Co-Ni-Zn compound Co2Ni4Zn3 (P2/m)
functional: r²SCAN
E_f: -0.1 eV/atom

lead titanium tin oxide PbTi2SnO6 (P1), (001) surface
functional: r2SCAN+rVV10
specific surface energy: 0.5 J m-2

AcRh3B (Pm-3m), (110) surface
functional: r2SCAN+rVV10
vacuum work function: 3.3 eV

MgSe:Li,Cl with 40% ZnSe ([Li] = 10^16.12 cm⁻³, [Cl] = 10^16 cm⁻³, growth temperature 720 °C, anion share 1)
functional: VASP (PBEsol)
log₁₀(p/cm⁻³): 14.45
log₁₀ solid solubility (cm⁻³): 20.51
dopant chemical potential relative to saturation: 0.0123 eV

lithium copper phosphide LiCu2P2 (I4/mmm), (101) surface, another cut of the same face
functional: r2SCAN+rVV10
specific surface energy: 0.9 J m-2

scandium gallium aluminum oxide ScGa2AlO6 (Pna21)
functional: r²SCAN
net magnetic moment μ: 0.0 μ_B/atom

yttrium iridium boride YIr3B2 (P6/mmm), (10-10) surface
functional: r²SCAN
specific surface energy: 2.3 J m-2

lutetium protactinium oxide LuPaO4 (P4/mmm)
functional: r²SCAN
E_f: -4.0 eV/atom

gadolinium nickel germanide GdNiGe (Pnma)
functional: r²SCAN
volumetric mass density: 8.87 g cm⁻³
signed distance to the hull of all other phases (positive above): -25 meV atom⁻¹
E_coh: 4.95 eV/atom
density of states at the Fermi level: 0.64 per eV per atom

magnesium tin iodide MgSnI4 (C2/m)
functional: vdW-DF-cx
theoretical minimum direct energy gap: 2.18 eV

InGeSbO6 (P312)
functional: r2SCAN+rVV10
theoretical E_gap: 2.5 eV

LaRuSb (P4/nmm), (001) surface
functional: r²SCAN
vacuum work function: 2.1 eV

ZnS (C2/m)
functional: r²SCAN
volumetric mass density: 4.04 g cm⁻³
signed distance to the hull of all other phases (positive above): 38 meV atom⁻¹
E_coh: 3.16 eV/atom
experiment: ZnS (phase not stated): cohesive energy 147 kcal/mol; ZnS (wurtzite, P63mc): density 4.102 g/cm³

Sc2Ir5BeB2 (P4/mbm)
functional: r²SCAN
E_f: -0.9 eV/atom

nickel zirconium telluride NiZrTe (I4/mmm)
functional: r2SCAN+rVV10
net magnetic moment μ: 0.0 μ_B/atom

1T-ZrTe2 (0001) surface (P-3m1)
functional: PET-MAD, on a structure that it relaxed and DFT didn't
H adsorption energy from a machine-learned potential (structure relaxed with the same potential): 0.73 eV
CO adsorption energy from relaxation with a machine-learned potential: -0.06 eV
hydrogen adsorption energy minus CO adsorption energy, relaxed and evaluated with a machine-learning interatomic potential: 0.79 eV

solid solution of 50 mol% SnSe in SnS, Tl-doped at a level of 10^19.04 cm⁻³, after growth at 300 °C with anion share 1
functional: VASP (PBEsol)
remark: an upper limit
log10 of the number of compensating elementary charges per cm³: 12

potassium thorium nitride KTh2N3 (P-3m1), (0001) surface, another cut of the same face
functional: r2SCAN+rVV10
remark: may be polar
specific surface energy: 1.2 J m-2

Os-covered Ru(0001) held at 200 °C under 100 Pa
functional: our DFT code (PBE)
min. ΔEex with the 2nd layer: -0.23 eV
barrier to reaction between OH and H: 0.84 eV

PbSb2O6-type SrSb2O6 (P-31m), Ge on Sb's site
functional: the study of a defect (r2SCAN, against HSE06's band edges, with one trapped carrier's self-interaction removed)
defect formation energy for a midgap Fermi level, minimized over the allowed atomic chemical potentials: 1.29 eV

Cr3Si-type PtV3 (210) surface
functional: PBE
specific surface energy: 2.7 J m-2

beryllium-doped GaAs containing 20 mol% GaP, with a dopant concentration of 10^19 cm⁻³, after growth in 10^−1 bar of hydrogen at 900 °C and anion share 0.57 followed by annealing at 550 °C
functional: HSE (33% exact exchange) defect and phase energies in mass action
dopant chemical potential relative to saturation: -0.462 eV

Ba-Pt compound Ba2Pt (Pnnm), (100) surface
functional: PBE
specific surface energy: 0.5 J m-2

YAgSi (P-62m)
functional: r²SCAN
volumetric mass density: 6.23 g cm⁻³
signed distance to the hull of all other phases (positive above): -41 meV atom⁻¹
E_coh: 4.53 eV/atom
density of states at the Fermi level: 0.13 per eV per atom